Calculations on a C atom (in C4F4; bonded to F and C, and to O of the surface) of reacted hexafluorobutadiene (split into C4F4 (on Hf and O) and 2 × F (on Hf)) on bare m-HfO2(001) surface (coverage 0.95 × 10¹⁴ cm⁻²) with r²SCAN on r²SCAN+rVV10 geometries (remark: the surface is metastable, as it has a lower form; other products may be lower) yield a Bader atomic charge q(C) in the electronic ground state of 1.56 e.
With r²SCAN on r²SCAN+rVV10 geometries, we obtain for a C atom (bonded to 3 H and N; one of 2 alike) of intact adsorbed SiH3(NMe2) on clean (111) surface of copper (coverage 1.14 × 10¹⁴ cm⁻²) a Bader atomic charge q(C) in the electronic ground state of 0.31 e, a final-state Bader charge of C, including the core-hole charge of -0.79 e and an adsorbate Bader electron gain in the core-hole state (overstates charge transfer) of 0.52.
With r²SCAN on r²SCAN+rVV10 geometries, we obtain for a C atom (in CH3; bonded to 3 H, and to Si of the surface) of reacted SiMe3(NHSiMe3) (split into C5H16NSi2 (on N and Si) and CH3 (on Si)) on pristine β-Si3N4(0001) (coverage 0.67 × 10¹⁴ cm⁻²) (remark: the surface is metastable, as it has a lower form; other products may be lower) a Bader atomic charge q(C) in the electronic ground state of -0.83 e, a final-state Bader charge of C, including the core-hole charge of -1.47 e and an adsorbate Bader electron gain in the core-hole state (overstates charge transfer) of 0.25.